Computed values

| formula | system | functional | remark | number of contacts per unit area between film N and electrode Ta atoms [per nm²] | min. contact length (film N to electrode Ta) [Å] | mean interfacial bond length between film N and electrode Ta [Å] | number of contacts per unit area between film Al and electrode Ta atoms [per nm²] | min. contact length (film Al to electrode Ta) [Å] | mean interfacial bond length between film Al and electrode Ta [Å] |
|---|---|---|---|---|---|---|---|---|---|
| short-circuited TiN(111)/Al₀.₆₇Sc₀.₃₃N(0001)/TiN(111) capacitor with a wurtzite film and Ti-terminated electrodes | 8 cation planes thick, ordered alloy with zigzag chains of the rarer cation, rock-salt TiN strained to fit the film, abrupt single-domain model, with Ta in place of the metal of the electrode's first plane at its top interface, polarized away from the top interface, at the interface that the polarization points away from | r2SCAN+rVV10 | not checked against measurements; the electrode is strained by up to 5.6%; an electrode reconstructed | 25.3 | 2.27 | 2.35 | 18.1 | 2.69 | 3.00 |